scalar-relativistic LDA gives the P + Sb system (two neutral atoms in free space) (lowest-energy state found, separate α and β spatial orbitals) (remark: unlike r2SCAN's) a net number of unpaired spins (0.45 Å apart) of 0.00.
HSE06+rVV10 on r2SCAN+rVV10 geometries gives one Fe atom on suspended single-layer h-BN with a 21.8° tilt GB made of 5-7 rings, B-B bonded (remark: the same calculation in r2SCAN+rVV10 missed its lab check) a binding energy (at its deepest site, against the free atom, positive if bound) of 0.61 eV, an energy relative to the free atom (at the transition state for passing through) of 1.76 eV, an energy relative to an adatom on the pristine sheet (at its deepest site) of -0.61 eV and an energy relative to an adatom on the pristine sheet (at the transition state for passing through) of 1.75 eV.
r2SCAN+rVV10 gives Sn at the Cd position in wurtzite cadmium sulfide a Bader charge of the Sn atom (defect charge +2) of 1.65 e, a Bader charge of the Sn atom (defect charge +1) of 1.30 e and a Bader charge of the Sn atom (defect charge 0) of 1.07 e.
rev-vdW-DF2//r2SCAN+rVV10 gives the reaction O(surface) + Cl2(g) → 2 Cl(surface) + 1/2 O2(g) on originally bare rutile-type TiO2(110) slab with 1.7 O nm⁻² removed and 2 Cl added in place of each (surface unit cell of 1.15 nm²) (remark: not checked against measurements; a rebuilt layer, which a real surface needn't reach; sensitive to the slab's thickness) a mean reaction energy (from zero up to this coverage) of -0.40 eV.
rev-vdW-DF2//r2SCAN+rVV10 gives (1-ethyl-1,4-cyclohexadiene)(ethylbenzene)ruthenium adsorbed on a full inhibitor layer of butylphosphonic acid (bound by BuPO3H2 → PC4H10O3* + ½ H2; 5.7 per nm²) on bare Ru(0001) (1.57 nm² cell) (remark: not checked against measurements; crowded by its periodic images; the reference layer relaxed to a lower form) a molecular adsorption energy (negative if bound) of -0.69 eV.
harmonic transition-state theory on rev-vdW-DF2 gives the reaction Ni(iPr-dad)* + O* → Ni(CH3CH(CH3)NCHCHNC(CH3)CH3)* + OH* on Ni(111) (iPr-dad: 1,4-diisopropyl-1,4-diazabutadiene) (remark: this method missed its lab check on barriers) a log10 of the forward rate constant in s⁻¹ (200 °C, per site at unit coverages) of 4.7, a log10 of the forward rate constant in s⁻¹ (300 °C, per site at unit coverages) of 6.1, a log10 of the forward rate constant in s⁻¹ (400 °C, per site at unit coverages) of 7.2 and a log10 of the backward rate constant in s⁻¹ (300 °C, per site at unit coverages) of 6.5.
ωB97M-V without VV10//ωB97X-D3(BJ) gives gaseous IrCp2 (name: bis(cyclopentadienyl)iridium) (remark: not checked against measurements) a mean static electronic polarizability of 21.4 Å³.
r2SCAN (VASP) gives substitutional P solute on the As site at a coherent (111) twin boundary in GaAs (gallium arsenide) (space group F-43m) (rotational twin, charge state 0) (remark: not checked against measurements; no larger than its uncertainty) a change in the fault energy per 1% of sites (of the As sites, estimated for a dilute random solution) of 0.0 mJ/m².
r2SCAN+rVV10 gives the reaction O-H* + Ge2H6 → O-GeH2(GeH3)* + H2 on a-SiO2 with an OH site density of 4.1 sites/nm² (1.45 nm² surface unit cell) (remark: one patch of a glass that a learned potential made; the slab has a lower form) a Bader charge of the reacting O atom at the transition state of -1.57 e and a Bader charge of the reacting Ge atom at the transition state of 1.11 e.
B3LYP-D4/C-PCM predicts that the second transition state in the aqueous cleavage of the Ge-H bond of GeH2(GeH3)-H (a cluster model of germanium) by OH⁻ (3 further explicit waters, etchant at 1 mol/L, direct path with no adduct; at this point: H transfer) has a Ge-H distance (bond to the leaving group) of 3.341 Å and a magnitude of the imaginary frequency of 1285 cm-1.
RPBE on rescaled r2SCAN geometries predicts that a free-standing 3.01 nm thick (110) film of CoSi2 (space group Fm-3m) (16 atomic layers) has a density of states at the Fermi level of 0.411 states/(eV atom).
HSE06 hybrid DFT predicts that Cu on Zn's site next to a vacancy of Zn in wurtzite ZnO (space group P63mc) (charge 0, spin 3/2, about C1 symmetry, nucleus: O with 1 Cu at 1.82 Å and 2 Zn at 1.95 Å, 1.82 Å from the atom with the most spin) (remark: sensitive to the k-mesh) has a principal ¹⁷O hyperfine value (smallest in size) of 4.92 MHz, a principal ¹⁷O hyperfine value (middle in size) of 11.3 MHz, a principal ¹⁷O hyperfine value (largest in size) of -52.9 MHz and a core-polarization part of the isotropic ¹⁷O hyperfine coupling of 20.6 MHz.
HSE06 on r2SCAN geometries predicts that an In atom (bonded to 5 O; 3.96 Å from the defect) at an O vacancy holding one H (charge +1; as H on metal; the missing O was bonded to 3 In and 1 Zn; nearest metals In at 1.9 Å, In at 2.5 Å, Zn at 2.6 Å, In at 2.7 Å and In at 3.3 Å) in amorphous oxide with a metal composition of In:Ga:Zn = 2:1:1 (remark: such values missed their lab check, which had only other elements; a learned potential made the glass; includes a lasting rearrangement of the glass) has a quadrupole coupling C_Q of ¹¹⁵In of -185 MHz.
optB88-vdW//rev-vdW-DF2 gives AlH3(N(CH3)3) adsorbed on Al/Ni-terminated NiAl(110) precovered with 6.4 Cl per nm² (0.94 nm² surface supercell) (remark: the same calculation in rev-vdW-DF2 missed its lab check on clean surfaces; the layer rearranges into a higher form than its reference, and a lower one may exist; the search may have missed a lower arrangement of the layer) an adsorption energy (negative if bound) of -2.68 eV and a change in adsorption energy from the clean surface (positive if weaker) of -0.85 eV.
LDA on r2SCAN+rVV10 geometries gives the 180° domain wall on (10-10) in wurtzite Al0.500Sc0.500N (the zigzag inversion boundary IDB*, one random arrangement of 216 sites) (remark: not checked against measurements) a wall energy of 127 mJ/m² and a mean barrier for the wall to move one step, held flat of 126 mJ/m².
r2SCAN meta-GGA gives an O atom (bonded to 2 In and 2 Zn; 2.55 Å from the defect) at interstitial H (charge -1; as H on metal; nearest metals In at 1.8 Å, Zn at 1.9 Å, In at 2.7 Å, Zn at 2.8 Å and Zn at 3.6 Å) in amorphous oxide with a metal composition of In:Ga:Zn = 5:1:3 (remark: not checked against measurements; a learned potential made the glass; usually not the lowest form at this charge; without the cell's charged background, about 0.2 eV higher per unit of positive charge; with the core hole its sign may differ) an initial-state O 1s binding-energy shift (relative to its element's mean in the defect-free film) of -0.31 eV and an initial-state O 1s binding-energy shift (relative to the same atom without the defect) of -0.12 eV.